First-principles data

We ran RPBE on the (11-20) surface of hexagonal rhodium monotelluride (RhTe) [P6$_{3}$/mmc, no. 194] (slab: large) and found that its ΔE_H (RPBE) is -0.08 eV, its adsorption energy of CH$_{3}$ calculated with the RPBE functional is 1.21 eV and its E$_{ads}$(H) − E$_{ads}$(CH$_{3}$) (RPBE) is -1.29 eV. We ran RPBE on the trigonal MgRh$_{2}$Sn$_{2}$(0001) surface [P-3m1, no. 164] and found that its ΔE_H (RPBE) is -0.16 eV. We ran RPBE on the tetragonal Ni$_{4}$CdGa$_{3}$Pb(001) surface [P4/nmm, no. 129] (slab: large) (remark: relaxed again to a volume 10% larger than its try's) and found that its ΔE_H (RPBE) is 0.65 eV. We ran RPBE on the tetragonal Mn$_{3}$Pd$_{5}$CuPb(001) surface [P4/mmm, no. 123] and found that its ΔE_H (RPBE) is -0.08 eV. When the monoclinic Ni$_{4}$Pt$_{5}$(11-3) surface [C2/m, no. 12] is calculated with RPBE, the ΔE_H (RPBE) is -0.36 eV, the adsorption energy of OH calculated with the RPBE functional is 0.39 eV and the E$_{ads}$(H) − E$_{ads}$(OH) (RPBE) is -0.75 eV. When the (100) surface of ScWC2 [Fd-3m] is calculated with RPBE, the ΔE_H (RPBE) is -0.37 eV. When the monoclinic ErRuH$_{5}$(001) surface [C2/m, no. 12] is calculated with RPBE, the ΔE_H (RPBE) is 0.71 eV. We ran RPBE on the hexagonal Pt$_{6}$TlGa$_{5}$(11-20) surface [P-62m, no. 189] (slab: large) and found that its ΔE_H (RPBE) is -0.26 eV, its ΔE_S (RPBE) is 0.15 eV and its RPBE adsorption energy difference E$_{ads}$(H) − E$_{ads}$(S) is -0.41 eV. When the cubic Ni$_{2}$MnGa(110) surface [Fm-3m, no. 225] is calculated with RPBE, the ΔE_H (RPBE) is -0.57 eV, the adsorption energy of CH$_{3}$ calculated with the RPBE functional is 0.89 eV and the E$_{ads}$(H) − E$_{ads}$(CH$_{3}$) (RPBE) is -1.46 eV. When the trigonal Pd$_{2}$Ta$_{5}$Mo$_{2}$N$_{6}$(0001) surface [P3m1, no. 156] is calculated with RPBE, the ΔE_H (RPBE) is -0.19 eV. We ran RPBE on the cubic Rh$_{2}$ZnTe(110) surface [Fm-3m, no. 225] and found that its ΔE_H (RPBE) is -0.15 eV. We ran RPBE on the trigonal ZnGaIr$_{4}$Te$_{4}$(0001) surface [P-3m1, no. 164] (slab: large) and found that its ΔE_H (RPBE) is 0.22 eV, its adsorption energy of OOH calculated with the RPBE functional is 4.17 eV and its E$_{ads}$(H) − E$_{ads}$(OOH) (RPBE) is -3.95 eV. When the half-Heusler NiZnSb(111) surface is calculated with RPBE, the ΔE_H (RPBE) is -0.17 eV. We ran RPBE on the orthorhombic AuBi(111) surface [Cmcm, no. 63] and found that its ΔE_H (RPBE) is 0.37 eV. When the monoclinic CoPt$_{2}$(001) surface [C2/m, no. 12] (slab: large) is calculated with RPBE, the ΔE_H (RPBE) is -0.03 eV, the adsorption energy of CO calculated with the RPBE functional is -0.88 eV and the E$_{ads}$(H) − E$_{ads}$(CO) (RPBE) is 0.85 eV. When the (001) surface of YPd4Cu6Au2 [Immm] is calculated with RPBE, the ΔE_H (RPBE) is -0.40 eV, the adsorption energy of OH calculated with the RPBE functional is -0.54 eV and the E$_{ads}$(H) − E$_{ads}$(OH) (RPBE) is 0.14 eV. We ran RPBE on the (112) surface of CuAg5In2 [P4/mmm] (slab: large) (remark: relaxed again to a volume 8% larger than its try's) and found that its ΔE_H (RPBE) is 0.18 eV, its adsorption energy of CO calculated with the RPBE functional is -0.42 eV and its E$_{ads}$(H) − E$_{ads}$(CO) (RPBE) is 0.60 eV. We ran RPBE on the cubic CoGa$_{7}$Sb$_{8}$(100) surface [F-43m, no. 216] and found that its ΔE_H (RPBE) is 0.17 eV. We ran RPBE on the (114) surface of Fe2Co4Pt9Al [P4/mmm] and found that its ΔE_H (RPBE) is -0.45 eV, its adsorption energy of OH calculated with the RPBE functional is -0.02 eV and its E$_{ads}$(H) − E$_{ads}$(OH) (RPBE) is -0.43 eV. When the rhombohedral Pt$_{4}$Cu$_{3}$(0001) surface [R-3m, no. 166] is calculated with RPBE, the ΔE_H (RPBE) is -0.20 eV. We ran RPBE on the trigonal Ni$_{9}$CdInSnN$_{3}$(01-11) surface [P3m1, no. 156] (slab: large) and found that its ΔE_H (RPBE) is -0.18 eV. When the (010) surface of TaRh6Ga5 [Cmmm] is calculated with RPBE, the ΔE_H (RPBE) is 0.00 eV, the ΔE_S (RPBE) is -0.79 eV and the RPBE adsorption energy difference E$_{ads}$(H) − E$_{ads}$(S) is 0.79 eV. When the trigonal PdNb$_{9}$S$_{16}$(0001) surface [P-3m1, no. 164] (slab: large) is calculated with RPBE, the ΔE_H (RPBE) is 0.27 eV, the adsorption energy of OH calculated with the RPBE functional is 0.83 eV and the E$_{ads}$(H) − E$_{ads}$(OH) (RPBE) is -0.56 eV. We ran RPBE on the tetragonal Ru$_{4}$Pt$_{3}$(001) surface [I4/mmm, no. 139] and found that its ΔE_H (RPBE) is -0.25 eV. When the trigonal Cu$_{2}$AlO$_{2}$(01-11) surface [P-3m1, no. 164] (slab: large) is calculated with RPBE, the ΔE_H (RPBE) is -0.71 eV, the ΔE_Cl (RPBE) is -0.40 eV and the RPBE adsorption energy difference E$_{ads}$(H) − E$_{ads}$(Cl) is -0.31 eV. When the hexagonal YAuGe(11-20) surface [P6$_{3}$mc, no. 186] is calculated with RPBE, the ΔE_H (RPBE) is -0.20 eV, the adsorption energy of CH$_{3}$ calculated with the RPBE functional is 0.68 eV and the E$_{ads}$(H) − E$_{ads}$(CH$_{3}$) (RPBE) is -0.88 eV. We ran RPBE on the (10-11) surface of Mo3Se3I [R-3] and found that its ΔE_H (RPBE) is 0.44 eV, its adsorption energy of OH calculated with the RPBE functional is 0.34 eV and its E$_{ads}$(H) − E$_{ads}$(OH) (RPBE) is 0.10 eV. When the rhombohedral Y$_{2}$NiBi$_{2}$(01-18) surface [R3m, no. 160] is calculated with RPBE (remark: relaxed again to a volume 11% larger than its try's), the ΔE_H (RPBE) is -0.39 eV. When the L12 Pt$_{3}$Zn(111) surface [Pm-3m, no. 221] is calculated with RPBE, the ΔE_H (RPBE) is -0.35 eV, the adsorption energy of CO calculated with the RPBE functional is -1.53 eV and the E$_{ads}$(H) − E$_{ads}$(CO) (RPBE) is 1.18 eV. When the (0001) surface of Pd9B [P-31m] (slab: large) is calculated with RPBE, the ΔE_H (RPBE) is -0.53 eV, the ΔE_O (RPBE) is 1.21 eV and the RPBE adsorption energy difference E$_{ads}$(H) − E$_{ads}$(O) is -1.74 eV. When the cubic Pb$_{3}$SnTe$_{4}$(110) surface [Pm-3m, no. 221] is calculated with RPBE, the ΔE_H (RPBE) is 1.27 eV. When the rhombohedral Ni$_{2}$Cu$_{49}$Ge$_{6}$(0001) surface [R-3, no. 148] is calculated with RPBE, the ΔE_H (RPBE) is -0.11 eV, the adsorption energy of OH calculated with the RPBE functional is 0.22 eV and the E$_{ads}$(H) − E$_{ads}$(OH) (RPBE) is -0.33 eV.